Crystal; System; Method; CBM depth below vacuum [eV]
CrI₃; 2D sheet, both in-plane lattice constants changed by +3%; PBEsol; 4.52